crystal, symmetry, theory, remark, volumetric mass density [g/cm3]
CuNbO3, R-3, r2SCAN meta-GGA, elastically unstable, 5.97